DFT results

| Compound | Space group | Case | Method | Remark | Ionization potential [eV] |
|---|---|---|---|---|---|
| YCu₂O₄ | C2/c | (111) face, outermost layer O, subsurface YO, from the bulk band edges | r²SCAN | - | 5.22 |
| cesium selenocyanate | Pnma | (001) face, outermost layer Se, subsurface Cs, from the bulk band edges | HSE | - | 5.76 |
| AgCd2InS4 | Cm | (001) surface, ending in Cd over S, from the bulk band edges | r2SCAN+rVV10 | - | 5.28 |
| ZnGa₂SiAs₄ | I-42m | (110) face, outermost layer Ga₂As₂, subsurface ZnSiAs₂, from the bulk band edges | HSE | - | 5.34 |
| In₂IrO₆ | P4₂/mnm | (101) face, outermost layer InO, subsurface O, from the bulk band edges | HSE | - | 6.84 |
| ScIn(PO₄)₂ | I-4m2 | (310) face, outermost layer O, subsurface O, InPO (out of InPO₂) and O, from the bulk band edges | r²SCAN | - | 8.36 |
| C20H44Li2N4 | P-1 | (001) surface, ending in H over H (out of CH2), CH (out of CH2), H (out of CH2), CH, CH (out of CH2) and 2 H, from the bulk band edges | HSE | - | 4.42 |
| wurtz-stannite Ag₂CdGeS₄ | - | (110) face, outermost layer Cd, subsurface S, from the bulk band edges | r²SCAN | - | 5.58 |
| Sc3MoO7 | C2221 | (110) surface, ending in O over 2 O and 2 Sc, from the bulk band edges | r2SCAN+U | - | 5.68 |
| Cd3ZnO4 | Pmn21 | (010) surface, ending in O over CdZnO, from the bulk band edges | HSE | - | 6.75 |
| calcium thiogallate | Fddd | (001) face, outermost layer half a plane of Ca, subsurface S, Ga₂S₂, S, Ca and S, from the bulk band edges | HSE | - | 5.36 |
| Sr₅Bi₂O₂ | P4/mmm | (101) face, outermost layer half a plane of Bi, subsurface Sr, from the bulk band edges | r2SCAN+rVV10 | - | 3.57 |
| Sr₂MnSi₂O₇ | P-42₁m | (110) face, outermost layer half a plane of Mn, subsurface 2 O, from the bulk band edges | HSE | - | 5.29 |
| La₂CrO₆ | C2/c | (20-1) face, outermost layer 2 O, subsurface O, from the bulk band edges | r²SCAN | - | 6.65 |
| tetragonal zinc orthotitanate | - | (001) face, outermost layer half a plane of Zn, subsurface O, from the bulk band edges | HSE | - | 7.24 |
| Cu₂InGaS₄ | I-4 | (110) face, outermost layer CuInS₂, subsurface S, from the bulk band edges | HSE | - | 5.88 |
| Ba₂VS₄ | P2₁/m | (010) face, outermost layer half a plane of S, subsurface Ba₂VS₂ and 2 S, from the bulk band edges | r2SCAN+rVV10 | - | 4.33 |
| 2-manganese tetraphosphide | - | (010) face, outermost layer P, subsurface P and Mn, from the bulk band edges | r²SCAN | - | 5.33 |
| Sr₂Ni(SeO₃)₃ | P-1 | (010) face, outermost layer O, subsurface SrSe, from the bulk band edges | r2SCAN+U | - | 5.37 |
| VSb₂O₅ | Pnma | (011) face, outermost layer O, subsurface Sb, O and VO, from the bulk band edges | r2SCAN+U | - | 5.49 |
| ordered Mg₀.₅Cd₀.₅Te | R3m | (10-14) face, outermost layer half a plane of MgCd, subsurface 2 Te, from the bulk band edges | r2SCAN+rVV10 | - | 6.09 |
| rock-salt CrN | Fm-3m | (210) surface, ending in CrN over CrN, from the bulk band edges | HSE | - | 4.74 |
| Ga₄SnO₈ | C2/m | (001) face, outermost layer O, subsurface Ga, from the bulk band edges | r²SCAN | - | 8.36 |
| Ba₃(CO₃)Cl₄ | Pnma | (001) face, outermost layer Cl, subsurface Ba, from the bulk band edges | r²SCAN | - | 5.90 |
| C₁₃H₁₀CdFNO₅ | P-1 | (011) face, outermost layer H, subsurface CH₂, from the bulk band edges | r2SCAN+rVV10 | - | 6.53 |
| Cu₂ZnO₄ | Fd-3m | (311) face, outermost layer 2 O (out of 3 O), subsurface O, from the bulk band edges | HSE | - | 6.66 |
| CuAl₅S₈ thiospinel | - | (100) face, outermost layer half a plane of Cu, subsurface 2 S, from the bulk band edges | HSE | - | 6.06 |
| double perovskite NaNd₂IrO₆ | - | (11-3) face, outermost layer O, subsurface 2 O, from the bulk band edges | r²SCAN | 4f levels left out | 4.53 |
| BiRhS | P2₁3 | (210) face, outermost layer Rh, subsurface Bi₂S₂, from the bulk band edges | r²SCAN | - | 4.83 |
| zinc metasilicate | Ibam | (100) face, outermost layer half a plane of Zn, subsurface 2 O, from the bulk band edges | r²SCAN | - | 6.85 |
| BaLu2O4 | Fd-3m | (100) surface, ending in half a plane of Ba over 2 O, from the bulk band edges | HSE | - | 5.03 |
| ZnBeSi₂N₄ | I-4 | (102) face, outermost layer N, subsurface ZnBeSi₂N₃, from the bulk band edges | HSE | - | 7.27 |